Computed values

SnSi4C3Ge2 (Cm, monoclinic), neutral vacancy on the Si sublattice (site 3 of 4), 30-atom supercell; WC; mean density of states in a window of roughly ±0.4 eV centred on E_F 0.256 states/eV per atom
YTaMo2W2 (Imm2, orthorhombic); LDA; mean density of states in a window of roughly ±0.4 eV centred on E_F 0.551 states/eV per atom
Hf8C5 (R-3m), neutral C vacancy (site 1 of 3), 26-atom cell; PBEsol; mean density of states in a window of roughly ±0.4 eV centred on E_F 0.501 states/eV per atom
CoNiSi4 (R-3m, rhombohedral); LDA; mean density of states in a window of roughly ±0.4 eV centred on E_F 0.184 states/eV per atom
hcp Co (P63/mmc), Pt substituting for Co, 6.25% Pt; optB88-vdW; mean density of states in a window of roughly ±0.4 eV centred on E_F 1.001 states/eV per atom; spin polarisation of the electronic states near the Fermi level -42.53 %; total spin moment per cell 23.86 Bohr magnetons; highest spin magnetic moment among all atomic sites 1.591 Bohr magnetons
Hf2ZrTiN4 (P2/m, monoclinic), O dopant on a N site (next to 3 Hf, 2 Ti and 1 Zr), 12.5% O substitution; r²SCAN; mean density of states in a window of roughly ±0.4 eV centred on E_F 0.311 states/eV per atom
MoSi2-type Ti2Zn (I4/mmm, tetragonal), neutral vacancy on the Ti sublattice, 27-atom supercell; LDA; mean density of states in a window of roughly ±0.4 eV centred on E_F 0.990 states/eV per atom
TiIr2NbO8 (Cmmm, orthorhombic); PBE; mean density of states in a window of roughly ±0.4 eV centred on E_F 0.344 states/eV per atom
V5B2Si (I4/mcm); LDA (VWN); mean density of states in a window of roughly ±0.4 eV centred on E_F 0.453 states/eV per atom
Ti2ReB2 (P4/mbm), F substituting for B, 25% F; r²SCAN; mean density of states in a window of roughly ±0.4 eV centred on E_F 0.266 states/eV per atom
LiIrGa2 (I4/mmm, tetragonal), neutral vacancy on the Li sublattice, biaxial ε_∥ = +1.5% on (001), 32 atoms/cell; SCAN; mean density of states in a window of roughly ±0.4 eV centred on E_F 0.378 states/eV per atom
ordered K0.25Na0.75 (Fm-3m, cubic); PBE; mean density of states in a window of roughly ±0.4 eV centred on E_F 0.488 states/eV per atom; VRH shear modulus G 2.52 GPa; Young's modulus (Voigt–Reuss–Hill average) 6.75 GPa; isotropic Poisson ratio (VRH) 0.339
dizirconium silicide (Zr2Si) (I4/mcm, tetragonal); PBEsol; mean density of states in a window of roughly ±0.4 eV centred on E_F 0.571 states/eV per atom
Mg3SbAsP4 (P-43m, cubic); PBEsol; mean density of states in a window of roughly ±0.4 eV centred on E_F 0.238 states/eV per atom; highest zone-center phonon frequency of the computed cell 329.0 cm^-1
Ba2Ti6O13 (C2/m, monoclinic), Cl dopant on an O site (site 1 of 7), 7.69% Cl substitution; LDA (remark: doubtful); mean density of states in a window of roughly ±0.4 eV centred on E_F 0.277 states/eV per atom
NbMoS4 (P-6m2, hexagonal), Sb dopant on a Nb site, +3% (0001) epitaxial strain, dopant fraction 1/4; PBE+D3(BJ); mean density of states in a window of roughly ±0.4 eV centred on E_F 0.237 states/eV per atom
AuGa (C2, monoclinic); PBEsol (remark: doubtful: the k-mesh, or the interpolation on it, may be too coarse); mean density of states in a window of roughly ±0.4 eV centred on E_F 0.262 states/eV per atom
Ti2MoSi6 (C222), neutral Mo vacancy, 36-atom cell; PBEsol; mean density of states in a window of roughly ±0.4 eV centred on E_F 0.361 states/eV per atom
PtPdSi2 (P21/m, monoclinic), Cd dopant on a Pd site, -3% biaxial strain in the (010) plane (indexed on the ordered cell), 1 in 8; r²SCAN; mean density of states in a window of roughly ±0.4 eV centred on E_F 0.239 states/eV per atom
body-centered cubic elemental rubidium, Cs substitutional, 1 in every 32 substituted; PBE; mean density of states in a window of roughly ±0.4 eV centred on E_F 0.900 states/eV per atom
Si8CGe7 (Amm2, orthorhombic); MS2; mean density of states in a window of roughly ±0.4 eV centred on E_F 0.036 states/eV per atom
AlIn2GaN2As2 (P2); PBE (remark: doubtful); mean density of states in a window of roughly ±0.4 eV centred on E_F 0.153 states/eV per atom
PdRuIrNiSi8 (P2/m); LAK; mean density of states in a window of roughly ±0.4 eV centred on E_F 0.255 states/eV per atom
Ti4AlSi3 (I4/mmm, tetragonal), As dopant on a Si site (next to 2 Al, 2 Si and 8 Ti), 1 in every 12 substituted; r²SCAN; mean density of states in a window of roughly ±0.4 eV centred on E_F 0.573 states/eV per atom